First-principles data

Cs2WOCl5 (I4mm) was studied in PET-MAD-S 1.6 (machine-learned potential), where its modulus of rigidity (Hill average) equals 6.44 GPa, its aggregate Young's modulus Y (VRH) equals 16.15 GPa, its elastic stiffness coefficient c11 equals 21.02 GPa, its elastic stiffness coefficient c12 equals 3.73 GPa, its elastic stiffness coefficient c13 equals 7.81 GPa and its elastic stiffness coefficient c33 equals 17.56 GPa.